{"formula": "3C-gallium phosphide", "case": "defect pair of a vacant phosphorus site and magnesium substituting for gallium, charge +1, spin 1/2, about C3v symmetry, nucleus: P with 4 Ga at 2.32 to 2.39 Å, 2.32 Å from the atom with the most spin, mean of 3 alike", "xc": "HSE06", "remark": "this charge is never the stable one; the isotropic part lacks core polarization", "³¹P principal hyperfine coupling constant (smallest in magnitude) [MHz]": -2.73, "middle principal phosphorus-31 HFC value by magnitude [MHz]": -4.33, "largest-magnitude eigenvalue of A(³¹P) [MHz]": 14.1}